DFT results

formula; system; method; remark; ⟨E_seg⟩ per antisite atom (bulk Al₃Sc substitutional reference, negative if bound) [eV]
Al substituting for Sc at the asymmetric 35.4° grain boundary (1 -4 1)/(-11 -4 5) (Σ27) in L12 Al3Sc; lowest arrangement found, 3.76 antisite atoms per nm²; RPBE; not checked against measurements; -1.00